## zinc-blende BN, vacancy–magnesium defect pair (V_N–Mg_B), charge -1, spin 1/2, about Cs symmetry, nucleus: N with 4 B at 1.54 to 1.59 Å, 4.12 Å from the atom with the most spin, mean of 2 alike
r²SCAN on HSE06 geometries results
e²Qq/h (¹⁴N): -0.20 MHz
∫(ρ↑ − ρ↓) dV over the atom's Voronoi cell: 0.019 electrons

## amorphous InGaZnO₄ loaded with 6.0 nm⁻² HCl, starting from the bare surface, recoil ejection of ZnCl from the surface, kick along the outward normal to the group ZnCl as a whole, which has 1 Zn-O and 2 Zn-Cl bonds to the surface and whose Zn lies 1.76 Å below the highest atom, 1.16 nm² cell at 0 K, one trajectory after a recoil of 4.814 eV, the departing fragment being the kicked atoms with any ligands that hung on them, less any that have broken away
r²SCAN molecular dynamics results
remark: may be off, as the trajectory didn't conserve energy well; a learned potential made the glass
sphere-integrated spin magnetization of the escaping fragment at 181.3 fs: 0.00 Bohr magnetons
sphere-integrated spin magnetization of the escaping fragment at 245.8 fs: 0.00 Bohr magnetons

## cubic Mo in Im-3m, Pt randomly substituted for Mo, 3.0 per 100 lattice sites
PBEsol results
Fermi-level DOS per atom: 0.65 states/(eV atom)

## clean MgO(100) slab, band of the skeletal bend at N bonded to two C and Mg (mixed with the Mg-N stretch of N bonded to two C and Mg; rock of CH3 bonded to N; one mode per cell) at the reacting site after the step SiMe3(NMe2) → SiMe3* + NMe2*, 1.4 nm² cell
HSE06-D3(BJ) results
remark: such values missed their lab check in r2SCAN+rVV10; the product may have lower forms
ω_harm: 489 cm⁻¹

## monoclinic ZrO₂ in P2₁/c, strontium–carbon defect pair (Sr_Zr–C_O), charge +1, spin 1/2, on the O site with 3 Zr at a mean 2.09 Å, about C1 symmetry, nucleus: Zr with 7 O at 2.02 to 2.42 Å and 1 C at 2.77 Å, 2.77 Å from the atom with the most spin
HSE06 results
remark: this charge is never the stable one; the isotropic part is numerically unsure by about 3 MHz; the isotropic part lacks core polarization
⁹¹Zr isotropic hyperfine coupling constant: 6.02 MHz

## alpha-Al2O3 in R-3c, Mo on Al's site, net spin 2 μB at charge +1 and 3 μB at charge 0
r2SCAN results
remark: such energies were too low in their lab check
vertical luminescence energy for conduction-band electron capture, initial defect charge +1: 3.34 eV
vertical photoionisation energy for electron release from charge state 0: 5.46 eV
vertical photoluminescence energy for hole capture at charge 0: 1.69 eV
vertical hole photoionization energy of the defect in charge state +1: 3.81 eV

## indium gallium oxide (amorphous, 1 In per 5 Ga), In atom (neighbours O at 2.09, 2.10, 2.11 and 2.54 Å; nearest metal Ga at 3.17 Å; 1.84 Å from the defect) with the most spin in its sphere at an O vacancy with one H 3.9 Å away (charge 0; as H on metal; the missing O was bonded to 1 In and 2 Ga; the metals nearest to the vacant site are Ga at 1.8 Å, In at 1.8 Å, Ga at 2.3 Å, In at 3.3 Å and Ga at 3.5 Å)
LAK on r²SCAN geometries results
remark: a learned potential made the glass; this form is never the stable one in HSE06
site-projected s spin magnetisation (PAW sphere): 0.093 electrons
p contribution to the atom's net spin in its projector augmented-wave (PAW) sphere: 0.074 electrons
atomic d spin population ρd within the PAW radius: 0.003 electrons

## BAs (F-43m) with Be on 6.25% of the B sites (2.3×10²¹ cm⁻³), periodic array of neutral dopants, at the undoped r2SCAN lattice, no spin-orbit coupling
HSE06 on r²SCAN geometries results
remark: not checked against measurements
ratio of free-hole concentration to dopant concentration: 1
calculated host Eg without dopants: 1.820 eV

## water-only wet etch step on an oxidized Hf nitride surface (cluster HfF₃-NH₂, Hf-N bond hydrolyzed), 3 further explicit waters, in pure water, hydrolysis
LC-ωPBE-D3(BJ)/SMD//B3LYP-D4 results
remark: this method missed its lab check; the metal has fewer neighbors than in many solids, so may react far more easily than its film; the metal may hold too few waters; ωB97M-V's barriers on metals are below measured ones
Gibbs energy of activation at 25 °C taken as the largest increase from the reactants or any preceding minimum: 49.5 kJ mol⁻¹
log10 k (Eyring, per bond, k in s⁻¹, 25 °C, pure water): 4.1

## the reaction Ru(MeCp)2* → Ru(cyclo[C(CH2)CHCHCHCH])(MeCp)* + H* on Ru(0001)
harmonic transition-state theory on optB88-vdW//rev-vdW-DF2 results
remark: the same calculation in rev-vdW-DF2 missed its lab check on barriers; an adsorbate's ring lies on the surface, and has nearly left its metal
log10 of the reverse rate constant in s⁻¹ at 300 °C, per site at unit coverages: -6.8

## cubic Os1 Si1 in Pm-3m, freestanding 0.81-nm-diameter nanowire oriented along the [100] direction, 12 atoms per repeat, as Os6Si6
PBEsol on rescaled r²SCAN geometries results
remark: functionals differ widely on its moments; its moments gain little, and may vanish with more k-points
Fermi-level DOS per atom: 0.948 states/(eV atom)

## (001) surface of monoclinic HfO₂, bare and reconstructed, recoil ejection of O from the surface, kick along the outward normal to the O atom, which has 3 O-Hf bonds to the surface and lies 1.59 Å below the highest atom, 1.06 nm² cell at 0 K, one trajectory after a recoil of 12.32 eV
r²SCAN molecular dynamics results
potential energy gained by the system at time 42.37 fs: 9.36 eV
potential energy gained by the system at time 53.25 fs: 9.91 eV
potential energy gained by the system at time 67.79 fs: 10.37 eV
potential energy gained by the system at time 83.99 fs: 10.53 eV